Simulation summary

According to DFT (PBEsol), the band of the bend of NH bonded to three Ti (the highest in wavenumber of 3 such; 3 modes per cell) on TiN(111), with a full layer of NH in the places of the next N (0.9 nm² cell) (remark: not checked against measurements; an idealized termination) has an infrared intensity (per cell, field normal to the surface) of 0.0 km/mol.

According to vdW-DF2, atomic Cl adsorbed on bare Co(0001) (coverage 1.19 per nm²) (remark: the same calculation in r2SCAN+rVV10 missed its lab check) has an adsorption energy (negative if bound) of -3.19 eV and an adsorption energy (against half a free Cl2 molecule) of -2.05 eV.